{"compound": "low-density non-crystalline InGaZnO₄ (mass density 5.53 g/cm³)", "system": "O atom (bonded to 2 In and 2 Ga; 2.75 Å from the defect) at an O vacancy holding one H (charge -1; as H on metal; the missing O was bonded to 1 In and 2 Ga; nearest metals Ga at 1.6 Å, In at 2.1 Å, Ga at 2.5 Å, Zn at 3.4 Å and In at 3.5 Å)", "method": "LAK on r2SCAN geometries", "remark": "such values missed their lab check; a learned potential made the glass; metals trap two of the electrons, and in HSE06 such forms are almost never as stable as charge +1; includes a lasting rearrangement of the glass", "C_Q(¹⁷O) [MHz]": 2.08}
{"compound": "OH-terminated α-cristobalite SiO₂(101), 4.9 single SiOH/nm²", "system": "reaction O-SiH2(NEt2)* + O → O-SiH(NEt2)* + OH (hydrogen abstraction by a radical; following O-H* + SiH2(NEt2)2 → O-SiH2(NEt2)* + HNEt2; the grafted Si is bonded to one O of the surface), periodic surface cell, 1.63 nm²", "method": "r2SCAN+rVV10", "ZPE correction to the adsorption energy of the unreacted adsorbed state [eV]": 0.01, "zero-point energy correction to the reaction energy from the separated reactants to the separated products [eV]": -0.03}